With PBE+D3, we obtain for CuAu-ordered AlGaN$_{2}$ (#115) ((001) biaxial strain, ε$_{∥}$ = +1%, ε$_{⊥}$ = 0) a ΔE vs. the undeformed cell of 2.577 meV/atom and a mean in-plane stress (negative in compression) of 4.098 GPa.